Computed values

antipolar orthorhombic (Pbca) ZrO2 with N on 3.12% of the anion sites and H on 3.12% of the anion sites (stress-free, Zr32O60N2H2 cell) was studied in r2SCAN+rVV10, where its average effective coordination number of H equals 2.9 and its mean bond distance of H to its bonded neighbours equals 2.212 Å.